1. Li<sub>2</sub>PuO<sub>4</sub> (Pnma): r2SCAN meta-GGA net magnetic moment μ 0.29 μB/atom
2. Y<sub>6</sub>NiCu<sub>2</sub> (Immm): r2SCAN meta-GGA net magnetic moment μ 0.05 μB/atom
3. CrS<sub>2</sub> (R-3m): r2SCAN+rVV10 net magnetic moment μ 0.79 μB/atom
4. K<sub>2</sub>AgNpCl<sub>8</sub> (P2/m): r2SCAN+U net magnetic moment μ 0.17 μB/atom
5. Ag3Mn3VSe8 (R-3m): r2SCAN meta-GGA net magnetic moment μ 0.87 μB/atom
6. AcFe2RhO6(O2) (P2/m): r2SCAN+U net magnetic moment μ 0.00 μB/atom
7. V3S5 (P1): r2SCAN meta-GGA net magnetic moment μ 0.00 μB/atom
8. Rb<sub>3</sub>FeSe<sub>4</sub> (C2): r2SCAN+rVV10 net magnetic moment μ 0.00 μB/atom
9. Rb2UF6 (Cmcm): r2SCAN+U net magnetic moment μ 0.22 μB/atom
10. FeRhSn<sub>4</sub> (I422): r2SCAN meta-GGA net magnetic moment μ 0.00 μB/atom
11. Ca<sub>2</sub>ScWO<sub>6</sub> (C2/m): r2SCAN+U net magnetic moment μ 0.00 μB/atom
12. Sc<sub>3</sub>Mg<sub>2</sub>Co (Cmmm): r2SCAN meta-GGA net magnetic moment μ 0.00 μB/atom
13. NiCu (Pnma): r2SCAN meta-GGA net magnetic moment μ 0.23 μB/atom
14. Cs<sub>2</sub>LiPuBr<sub>6</sub> (P-3m1): r2SCAN+U net magnetic moment μ 0.50 μB/atom
15. Ca2VO4 (I-42d): r2SCAN+U net magnetic moment μ 0.00 μB/atom
16. YScMn<sub>2</sub>Si<sub>2</sub>C (Cm): r2SCAN meta-GGA net magnetic moment μ 0.01 μB/atom
17. Fe<sub>3</sub>Ni (I4/mmm): r2SCAN meta-GGA net magnetic moment μ 2.30 μB/atom
18. double perovskite Ba<sub>2</sub>ZnOsO<sub>6</sub>: r2SCAN meta-GGA net magnetic moment μ 0.20 μB/atom
19. V12NiSi3 (Pmmm): r2SCAN meta-GGA net magnetic moment μ 0.00 μB/atom
20. KMgCrSe3 (P21/m): r2SCAN+rVV10 net magnetic moment μ 0.50 μB/atom
21. Nb<sub>3</sub>Ru<sub>4</sub>Ge (R-3m): r2SCAN meta-GGA net magnetic moment μ 0.12 μB/atom
22. Fe<sub>5</sub>Ni<sub>4</sub>Cu (P-1): r2SCAN meta-GGA net magnetic moment μ 1.72 μB/atom
23. Ag<sub>7</sub>InF<sub>12</sub> (R-3): r2SCAN meta-GGA net magnetic moment μ 0.10 μB/atom
24. FeRuSi<sub>2</sub> (P4/mmm): r2SCAN meta-GGA net magnetic moment μ 0.00 μB/atom
25. CoRuO<sub>4</sub> (P2<sub>1</sub>/c): r2SCAN+U net magnetic moment μ 0.00 μB/atom
26. FeRu<sub>2</sub>(CO)<sub>6</sub>Cl<sub>6</sub>·8H<sub>2</sub>O (P-1): r2SCAN+U+rVV10 net magnetic moment μ 0.09 μB/atom
27. Pu<sub>3</sub>O<sub>5</sub>N (C2/c): r2SCAN+U net magnetic moment μ 1.22 μB/atom
28. YZrSb (I4/mmm): r2SCAN+rVV10 net magnetic moment μ 0.11 μB/atom
29. BaCaFe<sub>4</sub>O<sub>7</sub> (Cc): r2SCAN+U net magnetic moment μ 0.00 μB/atom
30. Mn<sub>9</sub>(PO<sub>4</sub>)<sub>8</sub> (P-1): r2SCAN+U net magnetic moment μ 0.06 μB/atom
31. BaYCo4O7 (Cc): r2SCAN+U net magnetic moment μ 0.08 μB/atom
32. Na<sub>3</sub>NpCl<sub>6</sub> (R-3): r2SCAN+U net magnetic moment μ 0.40 μB/atom